Simulation summary

At the BEEF-vdW level, MgCuZn2O4 (I-42m, no. 121) shows a volume of 12.4 Å³ per atom.